DFT results

Q: What does GGA-PBEsol give for Ga6InP7 (space group R3)?
A: The static dielectric constant is 13.0.